At the EV93 level, AgBSe2 (I-42d) shows a relative permittivity ε_r (electronic contribution, averaged over directions) of 8.356 and a direction-averaged n(0) of 2.891.